r2SCAN ΔSCF on r2SCAN+rVV10 geometries run on α-cristobalite SiO2(101) with 4.9 Q³ silanols/nm², C atom (in a molecule with no bond to the surface; bonded to H and 2 C) of intact adsorbed hexafluoroacetylacetone (enol), 0.61 nm⁻² coverage (remark: not checked against measurements) finished: ΔBE(C 1s) vs. C bonded to H and 2 C in Hhfac(g) = -0.03 eV, initial-state part of the C 1s shift (relative to C bonded to H and 2 C in gaseous Hhfac) = 0.61 eV, final-state (screening) part of the C 1s shift (relative to C bonded to H and 2 C in gaseous Hhfac) = -0.64 eV
PBEsol ΔSCF on r2SCAN+rVV10 geometries run on 1 ML H(fcc)/Ru(0001), C atom (in C6H19N2Si, which has no bond to the surface; bonded to 3 H and Si; C-Si 1.84 Å) of reacted SiMe2(NMe2)2 (turned into C6H19N2Si (with H from the slab, with no bond to the surface)), 0.99 nm⁻² coverage (remark: not checked against measurements; other products may be lower; the hole is probably overscreened in this small cell; a charge-transfer final state, so the main line may lie higher) finished: ΔBE(C 1s) vs. C bonded to 3 H and Si in Me2Si(NMe2)2(g) after adding Φ of the adsorbate-free surface = 0.94 eV
HSE06 ΔSCF on r2SCAN+rVV10 geometries run on hydroxylated monoclinic HfO2(-111) surface (2.3 terminal OH/nm², 2.3 bridging OH/nm²), C atom (bonded to 2 H, C and Zn, and to Hf of the surface) of intact adsorbed ZnEt2, 0.76 nm⁻² coverage (remark: not checked against measurements) finished: core-level C 1s binding-energy shift (relative to C bonded to 2 H, C and Zn in gaseous ZnEt2) = -0.74 eV
PBEsol ΔSCF on r2SCAN+rVV10 geometries run on adsorbate-free W (110) facet, C atom (in CH3; bonded to 3 H, and to 3 W of the surface) of the adsorbed product of the step AlMe3 → AlMe2* + Me*, 0.88 nm⁻² coverage (remark: not checked against measurements; the product may have lower forms) finished: ΔEB(C 1s) relative to C bound to 3 H and Al in gaseous Me3Al, after adding the work function Φ of the adsorbate-free surface = 0.00 eV
RPBE ΔSCF on r2SCAN+rVV10 geometries run on adsorbate-free Mo (110) facet, C atom (in C4H9S; bonded to 2 H and 2 C; the lower in binding energy of 2 such) of reacted BuSH (split into C4H9S (on Mo) and H (on Mo)), 0.89 nm⁻² coverage (remark: not checked against measurements; other products may be lower) finished: core-level C 1s binding-energy shift (relative to C bonded to 2 H and 2 C in gaseous BuSH, 1.52 and 1.53 Å from its heavy neighbours, after adding the adsorbate-free surface's work function) = -1.32 eV
HSE06 ΔSCF on r2SCAN geometries run on 4H-SiC [P63mc], interstitial F, 4H polytype, charge -1, atom: C with 4 Si at 1.84 to 1.94 Å and 1 F at 2.29 Å, 2.3 Å from the defect (remark: such values missed their lab check) finished: C 1s binding energy shift with respect to the corresponding site in the pristine bulk = -0.82 eV, ΔEB(C 1s) relative to the perfect-crystal C site average = -0.79 eV
r2SCAN ΔSCF on r2SCAN+rVV10 geometries run on clean RuAl(110) surface, C atom (in CO; bonded to O, and to Ru of the surface) of reacted Co(CO)3(NO) (split into C2CoNO3 (on Al and Ru) and CO (on Ru)), 1.00 nm⁻² coverage (remark: not checked against measurements; other products may be lower) finished: C 1s BE shift (adsorbate-free surface WF added, ref. C bound to O and Co in Co(CO)3(NO) gas) = -3.50 eV, initial-state part of the C 1s shift (relative to C bonded to O and Co in gaseous Co(CO)3(NO), after adding the adsorbate-free surface's work function) = -0.64 eV, final-state (screening) part of the C 1s shift (relative to C bonded to O and Co in gaseous Co(CO)3(NO), after adding the adsorbate-free surface's work function) = -2.86 eV
HSE06 ΔSCF on r2SCAN+rVV10 geometries run on amorphous Al2O3 with 7.2 OH per nm², C atom (bonded to H and 2 C; C-C 1.38 to 1.43 Å; one of 4 alike) of intact adsorbed MgCp2, coverage 0.90 per nm² (remark: not checked against measurements; one small patch, and a learned potential made the glass; the surface is metastable, as it has a lower form; partly dissociated, with a bond stretched by over 18%; a bond of the surface opens) finished: C 1s BE shift from Cp2Mg vapor (reference atom: C bonded to H, 2 C and Mg) = -1.59 eV
HSE06 ΔSCF on r2SCAN+rVV10 geometries run on clean anatase TiO2(101) surface, C atom (in C2H6N; bonded to 3 H and N; one of 2 alike) of the adsorbed product of the step SiMe3(NMe2) → SiMe3* + NMe2*, 0.86 nm⁻² coverage (remark: not checked against measurements; the product may have lower forms) finished: shift in carbon 1s binding energy from its value for C bonded to 3 H and one N in N,N-dimethyltrimethylsilylamine vapour = -0.61 eV
PBEsol ΔSCF on r2SCAN+rVV10 geometries run on adsorbate-free Rh (111) facet, C atom (in C2H5Zn; bonded to 2 H, C and Zn) of reacted ZnEt2 (split into C2H5Zn (on Rh) and C2H5 (on Rh)), 1.01 nm⁻² coverage (remark: not checked against measurements; other products may be lower; a charge-transfer final state, so the main line may lie higher) finished: core-level C 1s binding-energy shift (relative to C bonded to 2 H, C and Zn in gaseous ZnEt2, after adding the adsorbate-free surface's work function) = -1.21 eV
HSE06 ΔSCF on r2SCAN geometries run on C (carbon) [Fd-3m], substitutional Si dopant complexed with a substitutional N dopant, charge -1, atom: C with 3 C at 1.52 to 1.53 Å and 1 Si at 1.81 Å, 1.8 Å from the defect (remark: such values missed their lab check) finished: C 1s binding energy shift with respect to the pristine bulk = -2.27 eV
RPBE ΔSCF on r2SCAN+rVV10 geometries run on Ir(111) with one fcc-bound O atom per four top-layer Ir atoms (2×2 periodicity), C atom (in C3H5O; bonded to 3 H and C) of reacted EtCOOH (split into C3H5O (on Ir and O) and OH (on Ir)), 0.98 nm⁻² coverage (remark: not checked against measurements; other products may be lower; the hole is probably overscreened in this small cell) finished: C 1s BE shift referenced to C with 3 H and one C as bonded neighbours in propanoic acid vapour, after addition of the adsorbate-free substrate's work function = -0.79 eV
r2SCAN ΔSCF on r2SCAN+rVV10 geometries run on bare a-InGaZnO4 surface, C atom (bonded to 2 C and N) of intact adsorbed aniline, 0.86 nm⁻² coverage (remark: not checked against measurements; one small patch, and a learned potential made the glass) finished: C 1s core-electron binding energy shift (ΔCEBE) relative to C bonded to N and 2 C in an isolated aniline molecule = 0.76 eV, initial-state part of the C 1s shift (relative to C bonded to N and 2 C in gaseous aniline) = 1.98 eV, final-state (screening) part of the C 1s shift (relative to C bonded to N and 2 C in gaseous aniline) = -1.22 eV
PBEsol ΔSCF on r2SCAN+rVV10 geometries run on H–Si(100)(2×1) with one Si–H bond per dimer atom, C atom (in C5H6F3O2; bonded to H and 2 C) of reacted trifluoroacetylacetone (enol) (turned into C5H6F3O2 (with H from the slab, on Si)), 0.85 nm⁻² coverage (remark: not checked against measurements; other products may be lower) finished: core-level C 1s binding-energy shift (relative to C bonded to H and 2 C in gaseous Htfac) = -2.05 eV
PBEsol ΔSCF on r2SCAN+rVV10 geometries run on adsorbate-free Co (0001) facet, C atom (in C2H5; bonded to 3 H and C, and to Co of the surface) of reacted AlEt3 (split into C4H10Al (on Co) and C2H5 (on Co)), 1.19 nm⁻² coverage (remark: not checked against measurements; other products may be lower) finished: core-level C 1s binding-energy shift (relative to C bonded to 3 H and C in gaseous AlEt3, after adding the adsorbate-free surface's work function) = -0.56 eV
r2SCAN ΔSCF on r2SCAN+rVV10 geometries run on clean β-Si3N4(0001) slab, C atom (in CH3; bonded to 3 H, and to Si of the surface; one of 2 alike) of reacted AlMe2Cl (split into Al (on N), 2 × CH3 (on Si) and Cl (on Si)), 0.67 nm⁻² coverage (remark: not checked against measurements; the surface is metastable, as it has a lower form; other products may be lower) finished: C 1s core-level shift with respect to C bound to 3 H and Al in gaseous dimethylaluminum chloride = -0.52 eV, initial-state part of the C 1s shift (relative to C bonded to 3 H and Al in gaseous AlMe2Cl) = 0.73 eV, final-state (screening) part of the C 1s shift (relative to C bonded to 3 H and Al in gaseous AlMe2Cl) = -1.25 eV